Calculated properties

| Formula | Symmetry | System | Theory | Remark | Result |
|---|---|---|---|---|---|
| InGaZnO$_4$ (amorphous, bare surface) | - | N atom (bonded to 2 C and Zr) of intact adsorbed ZrCp(NMe2)3, surface concentration Γ = 0.86 nm⁻² | r2SCAN ΔSCF on r2SCAN+rVV10 geometries | not checked against measurements; one small patch, and a learned potential made the glass; at best metastable, as a reacted form is lower | core-level N 1s binding-energy shift (relative to N bonded to 2 C and Zr in gaseous ZrCp(NMe2)3, a mean over 3 such atoms) 0.52 eV; initial-state part of the N 1s shift (relative to N bonded to 2 C and Zr in gaseous ZrCp(NMe2)3, a mean over 3 such atoms) 1.57 eV; final-state (screening) part of the N 1s shift (relative to N bonded to 2 C and Zr in gaseous ZrCp(NMe2)3, a mean over 3 such atoms) -1.05 eV |
| Ge(111), with one H on each top Ge atom | - | etch step (*Ge)2GeI2 + HI(g) → (*Ge)GeI3 + *GeH (HI breaking the Ge-Ge back bond; once the site has reacted with 1 HI), 1.25 nm² cell | rev-vdW-DF2//r2SCAN+rVV10 | not checked against measurements | adsorption energy before reaction (negative if bound) -0.27 eV; reaction energy (from the separated reactants to the product) -0.28 eV |
| indium zinc oxide (amorphous, 1 In per 2 Zn) | - | O atom (neighbours Zn at 1.99 Å (which has 4 O), In at 2.09 Å (6 O), In at 2.11 Å (5 O), In at 2.43 Å (6 O)), quenched structure 7, no defects | r2SCAN ΔSCF | not checked against measurements; a learned potential made the glass | core-level O 1s binding-energy shift (relative to its element's mean in the defect-free film) -0.18 eV |
| beta-Ga2O3 | C2/m | C on O's site next to Zn on Ga's site, charge 0, spin 1/2, on the Ga site with 4 O at a mean 1.84 Å and the O site with 3 Ga at a mean 1.87 Å, about C1 symmetry, nucleus: Ga with 4 O at 1.81 to 2.00 Å, 2.85 Å from the atom with the most spin | HSE06 | the isotropic part lacks core polarization | isotropic ⁶⁹Ga hyperfine coupling a 20.8 MHz; axial ⁶⁹Ga hyperfine coupling b (A∥ = a + 2b) 1.51 MHz |
| layer of SiO$_2$ on top of Si$_3$N$_4$ | - | Si atom (bonded to 3 O at 1.61 to 1.65 Å and 1 Si at 2.43 Å; 1.3 Å from the defect's centre; 5.3 Å into the amorphous SiO2 from the other interface) at an O vacancy (charge 0; 5.2 Å into the amorphous SiO2 from the interface) in a stack | r2SCAN ΔSCF on HSE06 geometries | atoms' shifts narrowly missed their lab check; one small model of the interface; the frozen core made Si's shifts 12% too large in test molecules | core-level Si 2p binding-energy shift (relative to the same atom without the defect) -0.62 eV |
| zinc blende GaP | F-43m, #216 | defect pair of a N-for-P substitution and a Si-for-Ga substitution (NP–SiGa), charge -1, atom: Si with 1 N at 1.72 Å, 2 P at 2.41 Å and 1 Ga at 2.48 Å, part of the defect | PBEsol ΔSCF on r2SCAN geometries | such values missed their lab check; one k-point can split like atoms by about 0.3 eV; the frozen core may make Si's shifts 10 to 20% too large | core-level Si 2p binding-energy shift (relative to Si on Ga's site at charge +1) -1.10 eV |
| baddeleyite (ZrO$_2$) | - | Ir-for-Zr substitution (IrZr), charge +3, spin 2, about C1 symmetry, nucleus: Ir with 6 O at 1.86 to 2.00 Å, part of the defect and with the most spin | PBEsol on HSE06 geometries | transition-metal guests' couplings missed their lab check; not a gapped ground state in this method; much of the isotropic part may be the PAW potential's error; the PAW potential made test molecules' isotropic parts too large; the orbital term is left out, and may be large; the isotropic part lacks core polarization | isotropic ¹⁹³Ir hyperfine coupling a -34.5 MHz |
| the gas-phase silylation CuI + Si2Cl6 → Cu(SiCl3) + SiCl3I | - | - | transition-state theory with Eckart tunneling on ωB97M-V//ωB97X-D3(BJ) | not checked against measurements | log10 of the rate constant in cm³ molecule⁻¹ s⁻¹ (100 °C, high-pressure limit) -18.1; log10 of the rate constant in cm³ molecule⁻¹ s⁻¹ (200 °C, high-pressure limit) -17.4; log10 of the rate constant in cm³ molecule⁻¹ s⁻¹ (300 °C, high-pressure limit) -16.8; log10 of the rate constant in cm³ molecule⁻¹ s⁻¹ (400 °C, high-pressure limit) -16.5 |
| aqueous-phase rupture of the Si-O bond at the Si(OH)-O corner of the SiO$_2$ model cage Si$_4$O$_6$, whose other corners are capped with H, by H$_3$PO$_4$ | - | with 3 extra explicit water molecules and 1 M etchant, via an associative route | ωB97M-V/C-PCM//B3LYP-D4 | this method missed its lab check | Gibbs energy of the reactant complex relative to the separated reactants (25 °C) 14.3 kJ/mol; Gibbs energy of the first transition state relative to the separated reactants (Si-O forms, 25 °C) 32.4 kJ/mol; Gibbs energy of the intermediate relative to the separated reactants (adduct, 25 °C) 28.5 kJ/mol; Gibbs energy of the second transition state relative to the separated reactants (Si-O breaks and H transfer, 25 °C) 60.0 kJ/mol; Gibbs energy of the product complex relative to the separated reactants (25 °C) -48.7 kJ/mol |
| a-SiO$_2$/a-InGaZnO$_4$ stack | - | Si atom (bonded to 3 O at 1.62 to 1.65 Å and 1 Si at 2.39 Å; 1.3 Å from the defect's centre; 3.8 Å into the amorphous SiO2 from the interface) at an O vacancy (charge 0; 3.2 Å into the amorphous SiO2 from the interface) in a stack | HSE06 ΔSCF | atoms' shifts narrowly missed their lab check; one small model of the interface; the frozen core made Si's shifts 12% too large in test molecules | core-level Si 2p binding-energy shift (relative to the same atom without the defect) -0.69 eV |
| intermediate 2 for H$_3$PO$_4$-aided hydrolysis of the Si–O bond of SiF$_3$–OSiF$_3$, a cluster model of SiO$_2$, in water | - | 3 further explicit waters, etchant at 1 mol/L, associative path; at this point: adduct | ωB97M-V/SMD//B3LYP-D4 | - | Si-O Wiberg bond order (bond to the leaving group) 0.62; intrinsic atomic orbital charge on the central Si 2.02 e; intrinsic atomic orbital charge on the leaving O -1.02 e |
| indium gallium oxide (amorphous, 1 In per 5 Ga) | - | In atom (bonded to 6 O; 2.55 Å from the defect) at interstitial H (charge -1; as a hydroxyl; nearest metals In at 2.5 Å, Ga at 2.6 Å, Ga at 2.6 Å, In at 3.0 Å and Ga at 3.2 Å) | r2SCAN | not checked against measurements; a learned potential made the glass; metals trap two of the electrons, and in HSE06 such forms are almost never as stable as charge +1; without the cell's charged background, about 0.2 eV higher per unit of positive charge; with the core hole its sign may differ | initial-state In 1s binding-energy shift (relative to its element's mean in the defect-free film) 0.18 eV; initial-state In 1s binding-energy shift (relative to the same atom without the defect) -0.08 eV |
| amorphous LaAlO3 | - | one Kr atom, at one cell's bottleneck, in a ring of 1 Al, 4 La and 5 O atoms, centred 1.32 Å from the nearest atom of the undisturbed glass, closest contact Kr to O 2.73 Å | r2SCAN+rVV10 | not checked against measurements; a learned potential made the glass; bonds of the glass change; a lower path may be missing | barrier to permeation (highest point of the easiest path through the glass, relative to the free gas) 4.78 eV; zero-point correction to the barrier to permeation 0.02 eV |
| nitrogen substituting for oxygen near the interface of amorphous Al$_2$O$_3$ on amorphous InGaZn$_4$O$_7$ | - | 2.2 Å deep in the a-InGaZn$_4$O$_7$ layer measured from interface 1, bonded to 4 Zn | HSE06 | one site in one model; this method missed its lab check | isotropic N-14 hyperfine coupling of the atom with the most spin (charge state +4) 47.8 MHz |
| MIM capacitor with TiN(001) electrodes, amorphous HfO$_2$ and amorphous SiO$_2$ dielectrics and 1.7 added O per nm² | - | Ti atom (bonded to 5 N at 1.99 to 2.16 Å and 1 F at 2.25 Å; bonded to the added F; in the electrode's outer plane against the amorphous HfO2) at F on O's site (2.1 Å into the amorphous HfO2 from the electrode's outer plane) in a stack | r2SCAN ΔSCF | atoms' shifts narrowly missed their lab check; one small model of the interface; the stack has a lower, rebuilt form | core-level Ti 2p3/2 binding energy (from the Fermi level, calibrated to one measured line) 455.21 eV; core-level Ti 2p binding-energy shift (relative to the mean line inside the electrode without the defect) 0.08 eV |
| amorphous SiO$_2$ surface bearing 1.4 free OH groups per square nanometer | - | etch step (*O)SiF3 + HF(g) → *OH + SiF4(g) (HF breaking the last Si-O back bond, with a neighbouring group of the surface as the proton's relay; once the site has reacted with 2 HF), Si site with initial Si-F bond lengths of 1.56, 1.57 and 1.58 Å and Si-O of 1.59 Å, cleavage of the 1.59 Å bond, 1.45 nm² surface cell | RPBE//r2SCAN+rVV10 | r2SCAN+rVV10 missed its lab check on barriers; a higher saddle may lie on the way; one patch of a glass that a learned potential made; one site of one small amorphous model; the saddle covers only a later part of the step; the surface is metastable, as it has a lower form | activation barrier (from the adsorbed state) 1.75 eV; transition-state energy (relative to the separated reactants) 1.60 eV |
| w-AlN | - | defect pair of a Ga-for-Al substitution and a Zn-for-Al substitution (GaAl–ZnAl), charge 0, spin 1/2, about Cs symmetry, nucleus: Al with 4 N at 1.89 to 1.90 Å, 2.89 Å from the atom with the most spin | r2SCAN on HSE06 geometries | the isotropic part lacks core polarization | isotropic ²⁷Al hyperfine coupling a 5.20 MHz; axial ²⁷Al hyperfine coupling b (A∥ = a + 2b) 0.36 MHz |
| Au(001)/w-Al$_{0.67}$Sc$_{0.33}$N(0001)/Au(001) capacitor in short circuit | - | 8 cation layers, ordered zigzag chains of the minority cation, mismatch taken up by straining the fcc Au, abrupt interfaces, no domain walls | LDA on r2SCAN+rVV10 geometries | the same calculation in r2SCAN+rVV10 missed its lab check; includes any change in the interface's bonding | change in the electron barrier on polarization switching (pointing away from the electrode minus toward it) 0.57 eV |
| indium zinc oxide (amorphous, 5 In per 1 Zn) | - | In atom (bonded to 6 O at 2.09 to 2.26 Å), quenched structure 3, no defects | r2SCAN with semicore states | such values missed their lab check, which had only other elements; a learned potential made the glass | quadrupole coupling C_Q of ¹¹⁵In -232 MHz |
| gas-phase dissociative ionization e⁻ + Hf(NMe2)3(SMe) → Hf(NMe2)2(SMe) + NMe2⁺ (rearranged) + 2 e⁻ | - | - | PBE0-D3(BJ)//ωB97X-D3(BJ) | not checked against measurements | thermochemical threshold energy at 0 K 9.94 eV |
| reaction ZrCp2Cl2* + SiH3* → ZrCp2Cl* + SiH3Cl* on Si-terminated ZrSi2(021) (axes c < a < b) | - | - | r2SCAN+rVV10//rev-vdW-DF2 | the same calculation in rev-vdW-DF2 missed its lab check; the barrier may be far too high, as the path may not begin at the reactant's lowest pose | activation barrier from the separately adsorbed reactants 1.61 eV |
| bare CoSi2(111), ending in a Si-Co-Si trilayer | - | ordered monolayer of the phosphonic acid C18H39O3P (R-PO(OH)2 → RPO3H* + ½ H2, R = octadecyl), 4.1 molecules/nm², 2 per cell | BEEF-vdW on rev-vdW-DF2 geometries | this kind of calculation missed its lab check; such changes were mostly too negative; a proton has passed between the heads, so the equation gives their average form; includes a rearrangement of the surface | change in work function on coating -3.07 eV |
| cubic ordered Ga$_{0.75}$Al$_{0.25}$P | P-43m, #215 | As-for-Al substitution (AsAl), alloy with an ordered atomic arrangement | HSE06 | - | emission width at 300 K (electron capture at charge +2) 0.28 eV |
| Sr/Hf co-substituted wurtzite GaN with cation-site fractions of 8.33% Sr and 8.33% Hf | - | zero stress, single Ga$_{40}$Sr$_4$Hf$_4$N$_{48}$ SQS, monodomain state | LDA | not checked against measurements | piezoelectric constant e33 0.97 C/m²; piezoelectric constant e31 -0.47 C/m²; piezoelectric constant e15 -0.35 C/m²; piezoelectric constant e31,f of a clamped film -0.82 C/m² |